Relaxed structures from a DFT study of an O vacancy near the interface of amorphous HfO2 on monolayer WSe2

They can include metastable forms and reference structures, such as a clean host or a free molecule. Learned potentials proposed many of the starting structures, and made any amorphous part.

A reaction's end (H10Hf50O103Se32W16), relaxed in r2SCAN+rVV10:
211
Lattice="13.1978 0 0 0 11.4296 0 0 0 20.1295" pbc="T T T"
Se 5.284 0.678 1.415
Se 6.917 3.488 1.546
Se 10.291 3.484 1.539
Se 5.25 6.375 1.536
Se 8.614 6.385 1.492
Se 10.295 9.227 1.547
Se 1.989 0.612 1.626
Se 8.61 0.628 1.557
Se 11.924 0.648 1.574
Se 0.365 3.485 1.585
Se 3.635 3.464 1.621
Se 1.995 6.346 1.6
Se 11.932 6.339 1.566
Se 0.35 9.203 1.579
Se 3.592 9.276 1.622
Se 6.972 9.269 1.56
W 5.298 2.417 3.232
W 11.904 2.543 3.249
W 8.626 2.555 3.185
W 3.66 5.423 3.243
W 10.249 5.401 3.191
W 6.951 5.461 3.158
W 11.903 8.247 3.235
W 5.283 8.283 3.194
W 8.652 8.267 3.188
W 10.286 11.107 3.226
W 3.759 11.199 3.235
W 6.844 11.223 3.207
W 1.98 2.523 3.277
W 0.353 5.386 3.257
W 1.97 8.247 3.26
W 0.32 11.088 3.272
Se 6.977 3.527 4.807
Se 8.596 6.364 4.846
Se 6.963 9.249 4.829
Se 2.024 0.601 4.921
Se 11.889 0.647 4.933
Se 8.593 0.659 4.871
Se 0.335 3.494 4.935
Se 3.666 3.489 4.894
Se 10.232 3.514 4.874
Se 2 6.345 4.921
Se 11.875 6.339 4.9
Se 5.333 6.389 4.86
Se 0.335 9.184 4.93
Se 3.663 9.24 4.894
Se 10.255 9.211 4.899
Se 5.406 0.665 5.064
H 3.123 6.069 6.963
H 8.366 7.524 7.096
O 5.582 3.205 7.327
H 0.418 0.268 7.477
Hf 6.11 1.362 7.637
H 7.422 5.641 7.608
O 1.01 2.072 7.734
O 3.719 6.212 7.723
O 0.158 10.805 7.749
O 10.996 2.498 7.787
O 8.308 8.011 7.933
O 6.728 5.884 8.233
O 2.798 9.4 8.243
O 4.109 0.971 8.264
O 7.985 1.35 8.451
Hf 4.994 4.599 8.543
O 13.123 5.006 8.548
Hf 12.731 3.112 8.579
O 1.149 7.574 8.669
O 6.101 11.026 8.797
O 10.611 6.389 8.935
O 11.945 8.604 8.869
Hf 2.453 1.909 9.029
O 3.17 3.87 9.121
Hf 0.714 9.597 9.127
Hf 3.144 7.556 9.159
Hf 9.968 2.017 9.312
Hf 9.975 8.257 9.256
O 5.038 8.668 9.266
Hf 4.078 10.542 9.268
Hf 12.643 6.694 9.459
Hf 6.766 7.599 9.468
O 8.773 3.734 9.595
O 9.87 11.242 9.704
O 2.134 0.027 9.8
O 8.14 9.22 9.946
Hf 7.807 11.232 9.878
O 5.83 3.513 9.964
O 5.067 6.259 9.994
O 11.849 1.305 10.148
O 0.888 2.885 10.207
H 5.408 1.701 10.348
O 11.303 3.607 10.285
H 5.545 0.975 10.526
Hf 9.914 5.171 10.571
O 8.693 6.952 10.61
O 2.438 6.266 10.722
O 2.305 9.077 10.669
O 13.09 10.491 10.93
O 8.314 1.402 11.125
O 3.22 2.193 11.132
Hf 7.394 3.273 11.069
Hf 2.43 4.216 11.073
O 0.072 7.811 11.127
O 10.517 8.94 11.168
O 11.543 6.098 11.307
Hf 11.209 11.106 11.277
O 4.275 10.793 11.357
O 6.447 7.905 11.591
Hf 12.649 2.641 11.742
O 7.016 10.565 11.698
Hf 1.761 10.972 11.836
Hf 5.175 6.18 12.025
O 9.013 4.258 12.144
Hf 8.465 8.758 12.084
Hf 1.81 7.728 12.162
O 0.88 4.344 12.301
O 6.633 4.834 12.259
O 3.936 4.614 12.369
Hf 4.433 1.377 12.479
O 3.915 7.88 12.489
O 0.758 1.24 12.625
O 11.209 1.302 12.563
O 6.335 2.148 12.574
Hf 11.742 7.643 12.632
Hf 5.331 9.461 12.623
O 9.367 10.641 12.854
Hf 7.658 0.559 13.178
O 1.445 9.483 13.168
O 2.984 0.222 13.344
O 11.851 3.71 13.296
O 9.779 8.02 13.467
O 0.437 7.156 13.608
O 5.609 11.365 13.64
O 7.204 8.979 13.737
O 11.957 9.498 13.662
O 8.612 2.251 13.845
Hf 7.845 4.242 13.9
O 3.637 2.522 14.007
Hf 0.069 5.081 14.12
O 11.455 6.186 14.095
O 5.228 6.317 14.148
Hf 10.581 2.424 14.188
O 7.981 6.238 14.157
Hf 1.836 1.513 14.471
Hf 4.17 4.395 14.51
O 2.621 5.73 14.461
O 4.851 9.055 14.636
O 0.724 3.159 14.793
Hf 10.279 9.998 14.755
O 6.17 3.893 14.974
O 7.697 0.026 15.145
O 10.555 0.584 15.057
O 9.601 4.281 15.102
Hf 0.359 9.313 15.099
Hf 9.772 6.481 15.156
Hf 6.666 7.597 15.151
Hf 3.528 7.374 15.269
O 1.174 11.248 15.432
Hf 5.616 10.785 15.607
O 2.199 8.738 15.793
O 10.171 8.327 15.951
O 11.487 2.633 16.059
O 13.15 5.164 16.114
O 11.951 10.163 16.131
O 2.262 2.096 16.478
O 4.164 4.046 16.539
O 7.967 6.886 16.489
O 5.197 7.211 16.456
O 13.128 7.859 16.63
O 6.675 9.412 16.636
O 6.039 1.175 16.688
O 3.99 11.117 16.809
O 8.084 2.905 16.85
Hf 0.222 3.218 16.883
O 9.569 10.68 16.942
Hf 11.402 0.58 17.016
Hf 8.231 0.812 17.024
Hf 6.151 3.409 17.019
O 2.949 6.571 17.024
O 10.234 5.838 17.068
Hf 10.085 3.751 17.23
Hf 1.923 0.134 17.397
O 0.054 1.186 17.56
Hf 12.397 6.159 17.83
Hf 1.698 8.004 17.826
Hf 10.609 8.996 17.835
O 9.945 1.679 17.89
O 6.425 5.151 17.998
Hf 3.158 3.131 18.114
O 11.892 4.119 18.123
Hf 4.7 6.458 18.234
O 1.363 9.941 18.285
O 1.364 3.783 18.366
Hf 8.105 6.434 18.373
Hf 5.033 0.552 18.491
O 7.273 0.055 18.602
O 5.185 2.64 18.623
O 8.797 8.427 18.633
Hf 6.961 9.436 18.647
O 11.511 10.66 18.715
O 3.068 1.15 18.792
O 11.348 7.526 18.812
O 8.985 4.585 18.894
O 0.796 6.618 18.862
O 6.413 7.477 18.936
O 3.584 8.044 18.941
O 3.57 4.979 19.143
O 5.145 10.088 19.122
H 12.386 10.56 19.121
H 4.059 8.887 19.179
H 2.662 5.31 19.302
H 8.517 3.999 19.508

A reaction's end (H10Hf50O103Se32W16), relaxed in r2SCAN+rVV10:
211
Lattice="13.1978 0 0 0 11.4296 0 0 0 20.1295" pbc="T T T"
Se 8.676 6.408 1.544
Se 2.052 0.67 1.646
Se 5.347 0.694 1.627
Se 8.692 0.677 1.565
Se 11.988 0.677 1.605
Se 0.426 3.519 1.608
Se 3.685 3.497 1.632
Se 7.004 3.52 1.559
Se 10.35 3.518 1.569
Se 2.049 6.396 1.608
Se 5.317 6.389 1.57
Se 11.988 6.383 1.581
Se 0.419 9.253 1.605
Se 3.676 9.293 1.622
Se 7.037 9.276 1.568
Se 10.343 9.26 1.577
W 8.68 2.587 3.225
W 7.018 5.442 3.198
W 10.325 5.434 3.22
W 5.359 8.325 3.214
W 8.68 8.31 3.224
W 7.045 11.169 3.244
W 2.053 2.567 3.314
W 5.372 2.606 3.275
W 11.965 2.578 3.273
W 0.403 5.432 3.266
W 3.686 5.425 3.256
W 2.06 8.3 3.28
W 11.968 8.285 3.256
W 0.41 11.144 3.302
W 3.706 11.159 3.311
W 10.329 11.158 3.255
Se 5.364 6.403 4.834
Se 5.412 0.698 4.946
Se 8.685 0.696 4.911
Se 10.303 3.55 4.909
Se 7.053 3.566 4.89
Se 2.041 6.387 4.923
Se 8.664 6.39 4.862
Se 11.944 6.383 4.927
Se 3.732 9.231 4.944
Se 7.024 9.248 4.89
Se 10.315 9.245 4.918
Se 2.053 0.661 4.985
Se 11.952 0.679 4.951
Se 0.391 3.545 4.954
Se 3.713 3.543 4.957
Se 0.403 9.227 4.952
H 5.676 6.829 7.053
H 8.469 7.082 7.299
H 2.7 5.636 7.358
H 0.367 0.376 7.541
O 0.969 2.079 7.748
O 3.474 6.115 7.69
O 0.108 10.877 7.689
O 11.003 2.47 7.807
O 5.789 3.338 7.753
O 6.057 6.425 7.845
Hf 6.103 1.424 7.885
O 8.389 7.769 7.975
O 2.789 9.393 8.181
O 4.092 0.945 8.274
O 8.083 1.204 8.297
O 13.092 5.035 8.475
O 1.007 7.683 8.527
Hf 12.701 3.15 8.607
O 6.092 10.904 8.72
Hf 4.96 4.83 8.751
O 11.921 8.648 8.906
O 10.656 6.388 8.983
Hf 2.439 1.901 9.052
O 3.147 3.824 9.055
Hf 2.941 7.54 9.141
Hf 0.623 9.665 9.092
Hf 4.089 10.462 9.24
Hf 9.922 1.987 9.332
Hf 9.997 8.262 9.311
O 4.937 8.501 9.364
O 8.706 3.701 9.512
Hf 12.71 6.686 9.547
Hf 6.817 7.545 9.454
O 9.854 11.194 9.74
H 6.247 1.716 9.776
O 2.102 11.413 9.777
O 8.122 9.211 9.874
Hf 7.781 11.239 9.855
O 6.521 5.603 10.106
O 0.85 2.909 10.216
O 4.024 6.034 10.239
O 11.749 1.332 10.267
H 5.337 3.598 10.272
O 11.27 3.639 10.296
Hf 9.867 5.161 10.525
O 1.612 6.251 10.577
O 2.217 9.044 10.616
O 8.797 7.035 10.716
Hf 7.185 3.305 10.886
O 13.041 10.569 10.908
O 8.394 1.457 11.048
Hf 2.372 4.365 10.973
O 3.199 2.156 11.077
O 13.096 8.002 11.193
O 10.488 8.974 11.223
O 4.306 10.786 11.295
O 11.502 6.069 11.364
Hf 11.145 11.097 11.351
O 6.372 7.868 11.568
O 7.035 10.515 11.666
Hf 12.63 2.645 11.786
Hf 1.681 10.991 11.797
Hf 5.221 6.077 11.877
O 8.768 4.271 12.005
Hf 1.694 7.731 12.133
Hf 8.434 8.751 12.058
O 6.287 1.953 12.282
Hf 4.385 1.299 12.384
O 0.868 4.253 12.352
O 3.72 4.715 12.399
O 3.797 7.82 12.439
O 6.316 4.476 12.459
O 0.757 1.249 12.63
Hf 11.663 7.642 12.641
Hf 5.256 9.382 12.577
O 11.262 1.23 12.739
O 9.357 10.664 12.864
Hf 7.638 0.533 13.091
O 1.346 9.498 13.15
O 2.946 0.165 13.305
O 11.777 3.705 13.323
O 9.71 8.044 13.504
O 0.42 7.099 13.61
O 5.595 11.318 13.593
O 7.124 8.944 13.692
O 11.886 9.518 13.657
O 8.567 2.233 13.787
Hf 7.829 4.197 13.842
O 3.68 2.475 13.954
O 5.211 6.31 14.042
Hf 0.028 5.042 14.116
O 7.965 6.2 14.06
O 11.424 6.178 14.132
Hf 10.533 2.394 14.243
Hf 1.871 1.524 14.435
Hf 4.258 4.362 14.406
O 2.654 5.602 14.601
O 4.775 9.008 14.604
O 0.687 3.122 14.819
Hf 10.209 10.021 14.781
O 6.228 3.854 15.02
Hf 0.322 9.392 15.038
O 9.589 4.249 15.103
Hf 9.732 6.469 15.134
Hf 6.627 7.522 15.052
O 7.709 11.333 15.077
O 10.22 0.645 15.294
Hf 3.482 7.294 15.252
O 1.218 11.234 15.418
Hf 5.635 10.727 15.523
O 2.04 8.591 15.779
O 10.172 8.325 15.927
O 11.925 10.297 16.021
O 11.503 2.593 16.09
O 13.139 5.18 16.143
O 7.941 6.844 16.408
O 5.186 7.107 16.391
O 2.29 2.072 16.454
O 4.22 3.986 16.508
O 6.074 1.13 16.599
O 6.675 9.338 16.566
O 12.878 8.005 16.837
O 4.018 11.062 16.782
Hf 8.312 0.767 16.9
O 8.132 2.851 16.853
Hf 0.241 3.213 16.882
Hf 6.197 3.385 17.023
Hf 11.402 0.567 17.127
O 10.181 5.821 17.082
O 2.947 6.587 17.081
O 9.607 10.581 17.137
Hf 10.087 3.715 17.242
Hf 1.951 0.139 17.382
O 0.089 1.18 17.581
Hf 1.675 8.004 17.836
Hf 10.814 8.892 17.777
Hf 12.372 6.112 17.901
O 9.965 1.671 17.978
O 6.453 5.129 18.006
Hf 3.217 3.109 18.06
O 11.896 4.088 18.158
Hf 4.741 6.471 18.212
Hf 8.174 6.419 18.288
O 1.392 9.952 18.311
Hf 5.09 0.493 18.382
O 1.424 3.768 18.35
O 7.315 0.047 18.503
Hf 7.091 9.421 18.514
O 5.238 2.568 18.622
O 8.871 8.357 18.582
O 11.733 10.54 18.699
O 3.122 1.12 18.765
O 8.999 4.559 18.919
O 0.798 6.608 18.885
O 11.262 7.39 18.93
O 6.463 7.487 18.889
O 3.607 8.075 18.937
H 12.678 10.423 18.916
O 3.64 4.957 19.137
H 2.719 5.274 19.232
H 4.111 8.906 19.154
O 5.275 10.091 19.151
H 8.455 3.969 19.456

A reaction's end (H10Hf50O103Se32W16), relaxed in HSE06+D3(BJ):
211
Lattice="13.1978 0 0 0 11.4296 0 0 0 20.1295" pbc="T T T"
Se 5.263 0.689 1.428
Se 10.269 3.487 1.547
Se 5.227 6.38 1.549
Se 8.591 6.388 1.51
Se 1.974 0.615 1.631
Se 8.585 0.633 1.568
Se 11.904 0.65 1.578
Se 0.346 3.489 1.59
Se 3.618 3.47 1.631
Se 6.897 3.493 1.556
Se 11.911 6.342 1.572
Se 1.975 6.351 1.608
Se 0.332 9.207 1.586
Se 10.276 9.231 1.554
Se 3.57 9.283 1.628
Se 6.951 9.277 1.576
W 5.281 2.428 3.228
W 11.884 2.546 3.238
W 8.604 2.56 3.18
W 0.334 5.39 3.249
W 3.64 5.429 3.238
W 10.229 5.403 3.185
W 6.925 5.463 3.155
W 5.259 8.289 3.188
W 8.635 8.274 3.183
W 11.883 8.251 3.225
W 10.265 11.109 3.217
W 3.742 11.201 3.228
W 6.817 11.232 3.202
W 1.962 2.528 3.267
W 1.95 8.252 3.253
W 0.302 11.092 3.261
Se 8.568 0.663 4.849
Se 6.957 3.53 4.793
Se 5.311 6.398 4.84
Se 8.575 6.368 4.825
Se 6.941 9.256 4.808
Se 2.005 0.605 4.895
Se 11.869 0.649 4.907
Se 0.317 3.496 4.909
Se 3.646 3.492 4.872
Se 10.213 3.516 4.853
Se 1.981 6.349 4.902
Se 11.856 6.342 4.876
Se 0.313 9.19 4.906
Se 3.64 9.247 4.874
Se 10.237 9.216 4.876
Se 5.387 0.676 5.044
H 3.135 6.046 6.965
H 8.367 7.552 7.09
O 5.574 3.191 7.332
H 0.418 0.266 7.481
H 7.377 5.7 7.536
Hf 6.1 1.353 7.635
O 1.019 2.081 7.736
O 3.72 6.197 7.724
O 0.166 10.804 7.75
O 11.005 2.502 7.782
O 8.308 8.023 7.931
O 6.712 5.909 8.196
O 2.789 9.401 8.249
O 4.103 0.956 8.262
O 7.976 1.331 8.444
O 13.116 5.018 8.523
Hf 12.737 3.127 8.565
Hf 5.013 4.594 8.552
O 1.143 7.578 8.661
O 6.094 11.026 8.807
O 10.605 6.388 8.927
O 11.934 8.597 8.865
Hf 2.456 1.911 9.031
O 3.189 3.864 9.134
Hf 3.131 7.556 9.138
Hf 0.708 9.591 9.123
Hf 9.967 2.012 9.293
Hf 9.963 8.249 9.261
O 5.023 8.653 9.256
Hf 4.075 10.536 9.278
Hf 12.634 6.697 9.445
Hf 6.759 7.6 9.467
O 8.781 3.712 9.608
O 9.861 11.242 9.699
O 2.148 0.034 9.824
Hf 7.803 11.229 9.882
O 5.869 3.516 9.96
O 5.107 6.244 10.008
O 8.136 9.217 9.951
O 11.829 1.302 10.152
O 0.887 2.89 10.196
H 5.403 1.735 10.338
O 11.313 3.607 10.271
H 5.526 1 10.488
Hf 9.918 5.165 10.554
O 8.696 6.952 10.594
O 2.449 6.267 10.711
O 2.306 9.082 10.666
O 13.076 10.492 10.921
O 8.314 1.39 11.121
O 3.228 2.207 11.135
Hf 7.406 3.262 11.095
Hf 2.441 4.209 11.082
O 0.077 7.81 11.11
O 10.513 8.946 11.169
O 11.54 6.105 11.287
Hf 11.194 11.11 11.269
O 4.323 10.786 11.355
O 6.452 7.907 11.592
Hf 12.649 2.627 11.733
O 7.042 10.553 11.719
Hf 1.726 10.959 11.841
Hf 5.192 6.185 12.041
O 8.999 4.289 12.134
Hf 1.82 7.721 12.144
Hf 8.478 8.763 12.093
O 0.89 4.303 12.307
O 6.617 4.803 12.298
O 3.933 4.639 12.376
Hf 4.431 1.345 12.465
O 3.923 7.874 12.509
O 0.751 1.227 12.624
O 11.218 1.289 12.566
O 6.328 2.106 12.558
Hf 11.761 7.629 12.626
Hf 5.351 9.453 12.644
O 9.379 10.635 12.873
Hf 7.658 0.554 13.189
O 1.437 9.459 13.17
O 2.97 0.215 13.319
O 11.837 3.695 13.277
O 0.462 7.069 13.544
O 9.801 8.026 13.473
O 7.216 8.965 13.743
O 11.991 9.455 13.687
O 5.605 11.349 13.654
O 8.618 2.262 13.811
Hf 7.863 4.259 13.916
O 3.647 2.51 13.995
Hf 0.05 5.046 14.105
O 11.461 6.18 14.087
Hf 10.583 2.41 14.188
O 8 6.246 14.186
O 5.264 6.322 14.16
Hf 1.846 1.518 14.464
Hf 4.212 4.376 14.507
O 2.689 5.702 14.509
O 4.883 9.045 14.659
O 0.698 3.126 14.79
Hf 10.321 9.982 14.756
O 6.205 3.888 15.002
O 10.564 0.575 15.055
O 9.607 4.272 15.104
Hf 0.39 9.328 15.119
O 7.675 0.057 15.161
Hf 9.794 6.487 15.166
Hf 6.686 7.602 15.181
Hf 3.562 7.358 15.283
O 1.206 11.251 15.434
Hf 5.625 10.791 15.627
O 2.227 8.724 15.784
O 10.17 8.333 15.968
O 11.481 2.625 16.063
O 13.162 5.147 16.099
O 11.967 10.169 16.131
O 2.264 2.099 16.471
O 4.191 4.02 16.538
O 7.989 6.879 16.523
O 5.222 7.191 16.477
O 13.171 7.847 16.604
O 6.051 1.18 16.727
O 6.676 9.424 16.667
O 4.006 11.137 16.827
O 8.093 2.904 16.882
Hf 0.221 3.212 16.885
O 9.571 10.688 16.936
Hf 11.401 0.575 17.017
Hf 8.23 0.814 17.048
Hf 6.164 3.413 17.048
O 10.294 5.82 17.036
O 2.974 6.584 17.048
Hf 10.099 3.752 17.237
Hf 1.93 0.15 17.401
O 0.055 1.183 17.551
Hf 12.412 6.165 17.802
Hf 1.709 8.009 17.825
O 9.951 1.675 17.894
Hf 10.561 9.005 17.863
O 6.416 5.157 18.031
Hf 3.164 3.137 18.109
O 11.907 4.118 18.119
Hf 4.694 6.468 18.261
O 1.365 9.947 18.259
O 1.373 3.779 18.357
Hf 8.07 6.442 18.408
Hf 5.036 0.565 18.514
O 7.278 0.049 18.627
O 5.184 2.646 18.64
O 8.774 8.431 18.675
Hf 6.939 9.446 18.684
O 11.505 10.655 18.718
O 3.071 1.164 18.794
O 11.355 7.533 18.775
O 9.001 4.617 18.898
O 0.793 6.635 18.853
O 6.399 7.482 18.972
O 3.583 8.056 18.961
O 5.135 10.103 19.149
H 12.384 10.537 19.097
O 3.567 4.976 19.152
H 4.05 8.895 19.2
H 2.661 5.299 19.304
H 8.579 4.034 19.54

A reaction's end (H10Hf50O103Se32W16), relaxed in HSE06+D3(BJ):
211
Lattice="13.1978 0 0 0 11.4296 0 0 0 20.1295" pbc="T T T"
Se 5.356 0.719 1.642
Se 8.7 0.702 1.576
Se 11.998 0.701 1.612
Se 0.436 3.544 1.618
Se 3.697 3.525 1.644
Se 7.014 3.546 1.574
Se 10.359 3.544 1.581
Se 2.059 6.42 1.619
Se 5.328 6.413 1.59
Se 8.685 6.43 1.563
Se 11.996 6.409 1.591
Se 0.431 9.277 1.617
Se 3.686 9.316 1.634
Se 7.045 9.298 1.585
Se 10.351 9.284 1.589
Se 2.064 0.695 1.653
W 8.689 2.611 3.223
W 7.028 5.465 3.201
W 10.335 5.459 3.219
W 5.368 8.349 3.216
W 8.688 8.332 3.223
W 7.055 11.193 3.241
W 10.337 11.183 3.25
W 2.064 2.592 3.307
W 5.382 2.631 3.273
W 11.976 2.601 3.267
W 0.413 5.458 3.262
W 3.696 5.451 3.256
W 2.071 8.323 3.278
W 11.977 8.31 3.252
W 0.421 11.17 3.295
W 3.715 11.183 3.307
Se 5.374 6.43 4.824
Se 8.675 6.413 4.85
Se 5.421 0.722 4.924
Se 8.695 0.72 4.893
Se 11.962 0.703 4.929
Se 0.403 3.569 4.932
Se 3.721 3.567 4.937
Se 7.063 3.589 4.877
Se 10.315 3.572 4.892
Se 2.05 6.41 4.908
Se 11.955 6.407 4.909
Se 0.413 9.253 4.932
Se 3.74 9.257 4.928
Se 7.034 9.274 4.875
Se 10.325 9.271 4.899
Se 2.062 0.688 4.963
H 5.698 6.784 7.04
H 2.709 5.636 7.336
H 8.463 7.085 7.299
H 0.359 0.36 7.547
O 5.763 3.329 7.748
O 3.471 6.108 7.689
O 0.11 10.863 7.689
O 0.96 2.075 7.756
O 10.99 2.468 7.808
O 6.059 6.405 7.849
Hf 6.079 1.422 7.894
O 8.38 7.766 7.975
O 2.771 9.384 8.194
O 4.074 0.932 8.28
O 8.059 1.196 8.298
O 13.07 5.029 8.471
O 0.996 7.671 8.535
Hf 12.688 3.147 8.603
O 6.076 10.902 8.72
Hf 4.95 4.822 8.758
O 11.907 8.626 8.908
O 10.639 6.377 8.984
Hf 2.425 1.895 9.06
O 3.136 3.816 9.066
Hf 2.931 7.53 9.136
Hf 0.611 9.648 9.091
Hf 4.078 10.453 9.245
Hf 9.902 1.985 9.323
Hf 9.982 8.245 9.316
O 4.922 8.491 9.349
O 8.689 3.691 9.522
Hf 12.697 6.674 9.549
Hf 6.801 7.543 9.454
O 9.831 11.198 9.738
H 6.228 1.704 9.785
O 2.102 11.408 9.803
O 8.111 9.205 9.872
Hf 7.763 11.235 9.855
O 6.496 5.61 10.118
O 0.832 2.899 10.213
O 4.012 6.031 10.237
O 11.722 1.328 10.269
H 5.335 3.59 10.276
O 11.254 3.631 10.291
Hf 9.857 5.153 10.521
O 1.603 6.235 10.584
O 2.202 9.034 10.622
O 8.789 7.035 10.712
Hf 7.179 3.29 10.904
O 13.014 10.562 10.9
O 8.377 1.45 11.045
Hf 2.364 4.346 10.984
O 3.195 2.168 11.079
O 13.088 7.988 11.194
O 10.474 8.974 11.226
O 4.333 10.772 11.29
Hf 11.12 11.098 11.343
O 11.484 6.068 11.356
O 6.361 7.869 11.562
O 7.05 10.506 11.677
Hf 12.614 2.623 11.783
Hf 1.638 10.964 11.806
Hf 5.212 6.073 11.878
O 8.745 4.277 12.001
Hf 1.688 7.712 12.13
Hf 8.433 8.751 12.06
O 6.274 1.931 12.282
Hf 4.373 1.277 12.372
O 0.855 4.217 12.356
O 3.712 4.722 12.402
O 6.297 4.461 12.475
O 3.792 7.814 12.453
O 0.735 1.228 12.634
Hf 11.662 7.628 12.643
Hf 5.259 9.372 12.587
O 11.252 1.215 12.739
O 9.357 10.656 12.878
Hf 7.629 0.525 13.099
O 1.332 9.469 13.16
O 2.925 0.16 13.28
O 11.751 3.683 13.308
O 9.711 8.05 13.516
O 0.42 7.027 13.572
O 5.581 11.304 13.595
O 7.123 8.933 13.687
O 11.902 9.476 13.687
O 8.563 2.231 13.773
Hf 7.831 4.198 13.845
O 3.674 2.461 13.943
O 5.227 6.309 14.043
Hf 13.186 5.008 14.102
O 7.97 6.194 14.077
O 11.406 6.167 14.123
Hf 10.521 2.375 14.247
Hf 1.865 1.523 14.427
Hf 4.286 4.344 14.394
O 2.711 5.58 14.632
O 4.793 8.998 14.615
O 0.659 3.096 14.819
Hf 10.233 9.998 14.779
O 6.246 3.846 15.033
O 9.582 4.235 15.105
Hf 9.727 6.462 15.146
Hf 6.628 7.524 15.057
Hf 0.335 9.39 15.063
O 7.681 11.35 15.083
O 10.217 0.627 15.292
Hf 3.503 7.28 15.258
O 1.232 11.23 15.421
Hf 5.63 10.731 15.533
O 2.054 8.574 15.774
O 10.195 8.313 15.939
O 11.93 10.297 16.026
O 11.485 2.581 16.098
O 13.122 5.163 16.127
O 2.283 2.067 16.446
O 7.95 6.874 16.413
O 5.2 7.096 16.398
O 4.238 3.955 16.501
O 6.078 1.125 16.624
O 6.664 9.354 16.585
O 12.913 7.996 16.823
O 4.023 11.071 16.795
Hf 8.304 0.758 16.912
O 8.133 2.837 16.868
Hf 0.229 3.207 16.882
Hf 6.201 3.382 17.035
Hf 11.394 0.559 17.127
O 10.155 5.801 17.085
O 2.968 6.6 17.096
O 9.605 10.576 17.136
Hf 10.081 3.701 17.259
Hf 1.95 0.148 17.383
O 0.081 1.177 17.574
Hf 1.685 8.005 17.835
Hf 10.781 8.895 17.795
Hf 12.382 6.119 17.883
O 9.96 1.657 17.982
Hf 3.218 3.109 18.05
O 6.46 5.134 18.003
O 11.895 4.093 18.149
Hf 4.746 6.476 18.223
O 1.427 3.765 18.333
Hf 8.173 6.418 18.286
O 1.392 9.953 18.293
Hf 5.091 0.495 18.395
O 7.317 0.037 18.519
Hf 7.073 9.418 18.533
O 5.235 2.567 18.627
O 8.861 8.362 18.602
O 11.735 10.531 18.7
O 3.123 1.128 18.761
O 8.992 4.562 18.934
O 0.794 6.613 18.875
O 11.257 7.379 18.908
O 6.468 7.479 18.905
H 12.68 10.406 18.887
O 3.612 8.074 18.956
O 3.646 4.951 19.134
H 2.729 5.265 19.226
H 4.11 8.901 19.172
O 5.273 10.097 19.171
H 8.456 3.986 19.485
